[PET-MAD (a learned potential)] 2-fold supercell of the (10-14) grain boundary in ruthenium containing a monovacancy at the compressed site: segregation energy per defect = -1.28 eV, grain boundary energy = 1.82 J/m2, excess volume = 0.282 Å
[PET-MAD (a learned potential)] O–Si(IV)–O jump of neon in model E of the interface between Si(111) and SiO2 (around site 1, Si–O–Si angles of 121° and 128°) at a strain of -1.5%: E_form vs. the atom in crystalline Si = -2.41 eV, energy barrier for the hop = 0.589 eV
[the mean of r2SCAN and BEEF-vdW] O/Pt(1 ML)/Ir(111) (1000 L O2 dosed at 250 K): differential adsorption energy of atomic oxygen at the coverage reached = -0.636 eV, adsorption energy averaged over all adsorbed O atoms = -0.567 eV
[PET-MAD (a learned potential)] O* on the Os monolayer of Os/Ag/Nb(110): ΔE_ads(O, θ = 1/4 ML) = -6.72 eV, E_ads(O) from 1/4 to 1/2 ML = -3.31 eV, oxygen adsorption energy for the coverage step from 1/2 to 1 ML = -3.04 eV, perpendicular O vibrational frequency at 1/4 ML = 324 cm-1
[PET-MAD (a learned potential)] Σ9(114) GB in Cu: grain boundary energy = 0.685 J/m2, excess volume = 0.160 Å
[r2SCAN (VASP, relaxed, spin orbit: False)] a-Ti0.50Si0.50/Si contact sample 25 with interstitial In in the film (site 3, neighbors: 3 Ti, 8 Si): bulk-to-site segregation energy = -1.67 eV, electron Schottky barrier shift ΔφBn = 0.159 eV, change in volume relative to the undoped structure = 8.90 Å^3
[PET-MAD (a learned potential)] As atom jumping along Si(0)–Si(III)–O in Si(111)/SiO2 interface model A (entry 13, Si–Si = 2.34 Å, Si–O–Si = 133°) at strain ε = -7.8%: E_form vs. the atom in crystalline Si = 2.73 eV, ΔE of the hop = 2.67 eV
[PET-MAD (a learned potential)] silicon diffusion step along the Si³⁺–O–Si⁴⁺ bridge at a Si(001)–SiO2 interface strained by +4.0% (model B, crossing no. 1, 123° Si–O–Si angle): E_form vs. the atom in crystalline Si = 2.55 eV, ΔE of the hop = 0.180 eV
[PET-MAD (a learned potential)] oxygen on Ir(111) at -1.3% strain: ΔE_ads(O, θ = 1/4 ML) = -2.71 eV, E_ads(O) from 1/4 to 1/2 ML = -2.32 eV, oxygen adsorption energy for the coverage step from 1/2 to 1 ML = -0.961 eV, perpendicular O vibrational frequency at 1/4 ML = 503 cm-1
[r2SCAN (our DFT code, relaxing)] W Σ3(111) GB + B_i (site 1, 2× cell): segregation energy per defect = -3.18 eV, grain boundary energy = 1.16 J/m2, excess volume = 0.447 Å
[kinetic Monte Carlo on PET-MAD (a learned potential)] oxygen on Ag(111), after 30 L of O2 at 400 K: oxygen coverage = 0.21 ML
[BEEF-vdW (VASP)] oxygen adsorbed on +2%-strained Ni(111) with a subsurface Zn layer: ΔE_ads(O, θ = 1/4 ML) = -2.14 eV, E_ads(O) from 1/4 to 1/2 ML = -1.32 eV, oxygen adsorption energy for the coverage step from 1/2 to 1 ML = 0.253 eV, adsorption-induced work-function shift ΔΦ at θ = 1/4 ML = 0.57 eV, perpendicular O vibrational frequency at 1/4 ML = 471 cm-1
[PET-MAD (a learned potential)] Σ11(113) grain boundary in Cu with C at interstitial site 1 (2-fold supercell): segregation energy per defect = -0.676 eV, grain boundary energy = -0.165 J/m2, excess volume = 0.264 Å
[HSE06 hybrid DFT] P migration along the Si⁰-Si³⁺-O pathway at the Si(110)/SiO2 interface (model C, entry 40, Si-Si bond length 2.34 Å, Si-O-Si bond angle 140°): E_form vs. the atom in crystalline Si = 2.51 eV, ΔE of the hop = 0.967 eV, energy barrier for the hop = 1.60 eV
[r2SCAN (VASP, relaxed)] In impurity with 4 germanium and 3 silicon neighbors in a cavity of the amorphous Ti0.33(Si,Ge)0.67 overlayer contacting the Si0.5Ge0.5 substrate (site 1 of sample 1): bulk-to-site segregation energy = -0.659 eV, electron Schottky barrier shift ΔφBn = -0.0925 eV, change in volume relative to the undoped structure = 5.97 Å^3
[ωB97M-V (Psi4, def2-TZVPD, basis: jun-cc-pV(T+d)Z)] pathway for CHCl insertion into the H3Si-SiH3 bond: energy barrier of the insertion reaction = -0.34 kJ/mol, overall reaction energy = -386.87 kJ/mol, singlet–triplet splitting of the attacking species = 30.07 kJ/mol
[r2SCAN (VASP, relaxed)] B for Si in plane 4 (site 1, with 4 Si as neighbours) at a contact of amorphous Pt0.50Si0.50 on Si, sample 3: bulk-to-site segregation energy = -0.00778 eV, electron Schottky barrier shift ΔφBn = 0.523 eV, change in volume relative to the undoped structure = -11.0 Å^3
[r2SCAN (our DFT code)] oxygen on a monolayer of Tc on Pt on Pd(111) at -2% strain: ΔE_ads(O, θ = 1/4 ML) = -3.53 eV, E_ads(O) from 1/4 to 1/2 ML = -3.45 eV, oxygen adsorption energy for the coverage step from 1/2 to 1 ML = -3.06 eV, perpendicular O vibrational frequency at 1/4 ML = 512 cm-1
[PET-MAD (a learned potential, unrelaxed)] substitutional S on Si site 1 (1 Ti and 4 Si neighbors) in layer 2 of the a-Ti0.50Si0.50/Si interface (sample 11): bulk-to-site segregation energy = -0.694 eV
[LDA (Quantum ESPRESSO, on a learned potential's structure)] a (10-13) grain boundary in Ru with S in hole 1 and S for its roomy atom: segregation energy per defect = -1.47 eV, grain boundary energy = -1.27 J/m2
[PET-MAD (a learned potential, unrelaxed)] substitutional Sb on Si site 1 (2 Ge and 2 Si neighbors) in layer 4 of the a-Ti0.50(Si,Ge)0.50/Si0.5Ge0.5 interface (sample 1): bulk-to-site segregation energy = 0.144 eV
[a tunnelling model on HSE06+SOC] arsenic dopant replacing silicon at site 2 of atomic plane 4 (coordinated by 4 Si) at the interface between silicon and amorphous Co0.50Si0.50, sample 2: log base 10 of the area-specific contact resistance in Ω cm² = -9.40
[PET-MAD (a learned potential, unrelaxed)] Sb for Si in plane 2 (site 1, with 4 Si as neighbours) at a contact of amorphous Ti0.33Si0.67 on Si, sample 1: bulk-to-site segregation energy = -0.085 eV
[r2SCAN (VASP, relaxed)] Ga for Si in plane 3 (site 1, with 4 Si as neighbours) at a contact of amorphous Ti0.50Si0.50 on Si, sample 22: bulk-to-site segregation energy = -0.294 eV, electron Schottky barrier shift ΔφBn = 0.573 eV, change in volume relative to the undoped structure = 1.33 Å^3